DFT results

- Cu₂TiTe₃ [C2/m]: r2SCAN ratio of bulk modulus to shear modulus 1.66, longitudinal wave speed c_L 3.56 km s⁻¹, transverse sound velocity 2.06 km s⁻¹, Debye sound velocity v_D 2.28 km s⁻¹, Debye temperature 236 K, minimal lattice thermal conductivity (k_min) 0.52 W/m·K
- Mg₂CrTaN₄ [P2/m]: r2SCAN E_form -1.2 eV atom⁻¹